Computed values

With HISS, we obtain for defect complex of an oxygen vacancy and an added hydrogen atom near the a-Al2O3/a-InGaZnO4 heterointerface (in the amorphous InGaZnO4, 2.4 Å away from interface 1) (remark: one site in one model; shallow levels aren't counted; the passivant doesn't stay bonded at the defect; a nearby site is lower; a lower state of another sort isn't counted; includes a wider rearrangement of the stack) a thermodynamically stable charge state with E_F at the valence band maximum of amorphous InGaZnO4 of 3 e and a stable charge state at the CBM of amorphous InGaZnO4 of 1 e.
With HISS, we obtain for a Ga vacancy with added 3 H near the interface of amorphous SiO2 on amorphous InGaZnO4 (model 2) (in the amorphous InGaZnO4, 2.4 Å away from interface 1) (remark: one site in one model; shallow levels aren't counted; includes a wider rearrangement of the stack) a thermodynamically stable charge state with E_F at the valence band maximum of amorphous InGaZnO4 of 4 e and a stable charge state at the CBM of amorphous InGaZnO4 of 0.00 e.